Simulation summary

vacancy–substitutional complex V_S–Si_Mo in a freestanding 2H-MoS2 sheet / rev-vdW-DF2 (remark: not checked against measurements) / formation energy when neutral (from diamond-structure Si, bcc Mo and α-S): 5.26 eV